- gas-phase reaction BiH2(NHtBu) → BiH + tBuNH2: CCSD(T)//PBE0-D3(BJ) (remark: not checked against measurements; the products need a change of spin) one-step enthalpy of the transition state relative to the reactants at 298 K 136.9 kJ/mol
- amorphous InGaZnO4 of low density (5.53 g/cm³), O atom (bonded to 2 In and 1 Zn; 2.76 Å from the defect) at an O vacancy holding one H (charge -1; as H on metal; the missing O was bonded to 2 In and 1 Zn; nearest metals In at 2.0 Å, In at 2.1 Å, Zn at 2.7 Å, Zn at 3.5 Å and In at 3.6 Å): LAK on r2SCAN geometries (remark: such values missed their lab check; a learned potential made the glass; it may ionize in a larger cell; metals trap two of the electrons, and in HSE06 such forms are almost never as stable as charge +1) ¹⁷O C_Q 4.15 MHz
- free-standing TiO<sub>2</sub>(001) (α-PbO<sub>2</sub>-type parent phase, Pbcn, No. 60, thickness of 4 cation layers), clean slab, indexed to a 4.5 × 5.5 × 4.9 Å bulk cell: r2SCAN+rVV10 (remark: not checked against measurements) vertical distance from cation layer 1 to cation layer 2, counted from the surface and averaged over the upper and lower faces 2.352 Å, vertical distance from cation layer 2 to cation layer 3, counted from the surface and averaged over the upper and lower faces 2.536 Å
- theta-Al2O3 in C2/m, interstitial H, charge 0, spin 1/2, about Cs symmetry: r2SCAN on HSE06 geometries (remark: this charge is never the stable one) total spin population on the Al atoms 0.07 electrons, total spin population on the H atoms 0.54 electrons, total spin population on the O atoms 0.40 electrons
- wurtzite-structure GaN with 16.7% of its cation sites occupied by B, (0001) epitaxial film, biaxial strain of -1%, alloy modelled by one Ga<sub>40</sub>B<sub>8</sub>N<sub>48</sub> SQS, spatially uniform P reversal passing through hexagonal BN-like layers: r2SCAN+rVV10 volume per cation at the transition state 21.85 Å3, c/a at the transition state 1.797, calculated band gap (at the transition state) 2.48 eV
- Ca+Ge co-substituted rocksalt GaN (cation-site fractions: 8.33% Ca, 8.33% Ge), cell and ions relaxed to zero stress, single Ga<sub>40</sub>Ca<sub>4</sub>Ge<sub>4</sub>N<sub>48</sub> SQS cell: PBEsol (remark: not checked against measurements) lattice constant a 4.278 Å
- gas-phase reaction BCpMe2 → BCpMe + Me: ωB97M-V//PBE0-D3(BJ) (remark: not checked against measurements) reaction enthalpy for bond cleavage at 298 K 399.1 kJ/mol, reaction Gibbs energy, Δ<sub>r</sub>G, at T = 298 K and p = 1 bar 353 kJ/mol, reaction Gibbs energy, Δ<sub>r</sub>G, at T = 500 K and p = 1 bar 321 kJ/mol, reaction Gibbs energy, Δ<sub>r</sub>G, at T = 700 K and p = 1 bar 287 kJ/mol
- amorphous SiO2 with 4.1 OH per nm², reaction [C2H3O2]* + Ru(acac)2(CO)2 → [C2H3O2]Ru(acac)2(CO)* + CO (Ru(acac)2(CO)2 = bis(acetylacetonato)dicarbonylruthenium) at a full inhibitor layer of acetic acid (bound by AcOH + OH* → C2H3O2* + H2O; 3.4 per nm²), less one molecule per cell,, 1.45 nm² cell: rev-vdW-DF2//r2SCAN+rVV10 (remark: not checked against measurements; an unconfirmed saddle; one patch of a glass that a learned potential made; the slab has a lower form) transition-state energy relative to the separated reactants 1.73 eV, energy barrier with respect to the adsorbed state 2.63 eV